DFT results

At the HSE06 on r2SCAN geometries level, Si-site-doped SiGe (F-43m) with 7.3×10²⁰ Mn atoms per cm³ (3.12% of that sublattice) (long-range-ordered alloy, regularly spaced neutral dopants, constrained to the pristine r2SCAN cell, no SO coupling) (remark: not checked against measurements; the valence band edge is ill-defined) shows a mean energy of the lowest minority-spin Mn d level in the conduction band (above the valence band edge) of 2.33 eV, a bottom of the lowest minority-spin Mn d level in the conduction band (above the valence band edge) of 2.27 eV, a top of the lowest minority-spin Mn d level in the conduction band (above the valence band edge) of 2.42 eV, a filling of the lowest minority-spin Mn d level in the conduction band of 0.0 % and a share on Mn of the lowest minority-spin Mn d level in the conduction band of 32 %.